Computed values

Si(110), with one H on each top Si atom, etch step (*Si)(*SiH)2SiH + H2(g) → (*Si)(*SiH)SiH2 + *SiH2 (H2 breaking the Si-Si chain bond), 1.25 nm² cell
functional: transition-state theory on HSE06-D3(BJ)//r2SCAN+rVV10 with a CCSD(T) cluster correction
remark: r2SCAN+rVV10 missed its lab check on barriers
log10 of the rate of crossing the barrier in s⁻¹ (from the gas at 1 Torr, per free site, 25 °C): -49.0
log10 of the rate of crossing the barrier in s⁻¹ (from the gas at 1 Torr, per free site, 250 °C): -26.1
log10 of the rate of crossing the barrier in s⁻¹ (from the gas at 1 Torr, per free site, 600 °C): -13.9

amorphous SiO2 with 1.4 free OH per nm², ligand transfer O* + PCl3 → O-PCl2* + Cl*, which hands Cl to a top Si atom (originally bonded to 4 O), 1.45 nm² cell
functional: transition-state theory on ωB97M-V//r2SCAN+rVV10
remark: not checked against measurements; one patch of a glass that a learned potential made; the site is in a strained three-membered ring; the surface is metastable, as it has a lower form
log10 of the rate of crossing the barrier in s⁻¹ (from the gas at 1 Torr, per free site, 150 °C): -12.8
log10 of the rate of crossing the barrier in s⁻¹ (from the gas at 1 Torr, per free site, 250 °C): -10.2
log10 of the rate of crossing the barrier in s⁻¹ (from the gas at 1 Torr, per free site, 350 °C): -8.5
log10 of the rate constant of crossing the barrier in s⁻¹ (from the adsorbed state, 150 °C): -7.2
log10 of the rate constant of crossing the barrier in s⁻¹ (from the adsorbed state, 250 °C): -3.6
log10 of the rate constant of crossing the barrier in s⁻¹ (from the adsorbed state, 350 °C): -1.2

clean Si(001)-2x1 surface whose first and second atomic layers are Ge, reaction SiH2Cl2(g) → SiHCl2* + H* (dissociative adsorption) at the two atoms of one dimer (bare Ge and bare Ge), 2.36 nm² simulation cell
functional: transition-state theory on RPBE//r2SCAN+rVV10
remark: r2SCAN+rVV10 missed its lab check on barriers
log10 of the rate of crossing the barrier in s⁻¹ (from the gas at 1 Torr, per free site, 400 °C): -5.7
log10 of the rate of crossing the barrier in s⁻¹ (from the gas at 1 Torr, per free site, 600 °C): -4.1
log10 of the rate of crossing the barrier in s⁻¹ (from the gas at 1 Torr, per free site, 800 °C): -3.0
log10 of the rate of crossing the barrier in s⁻¹ (from the gas at 1 Torr, per free site, 1000 °C): -2.2

β-Si3N4(0001) with 6.0 NH2 and 6.0 NH per nm², reaction N-H* + SiH2I2 → N-SiH2I* + HI (first ligand exchange), 1.50 nm² cell
functional: transition-state theory on rev-vdW-DF2//r2SCAN+rVV10
remark: r2SCAN+rVV10 missed its lab check on barriers; the products lie above the transition state
log10 of the rate of crossing the barrier in s⁻¹ (from the gas at 1 Torr, per free site, 100 °C): 2.6
log10 of the rate of crossing the barrier in s⁻¹ (from the gas at 1 Torr, per free site, 200 °C): 1.9
log10 of the rate of crossing the barrier in s⁻¹ (from the gas at 1 Torr, per free site, 300 °C): 1.5
log10 of the rate of crossing the barrier in s⁻¹ (from the gas at 1 Torr, per free site, 400 °C): 1.2
log10 of the rate constant of crossing the barrier in s⁻¹ (from the adsorbed state, 100 °C): 9.8
log10 of the rate constant of crossing the barrier in s⁻¹ (from the adsorbed state, 200 °C): 10.3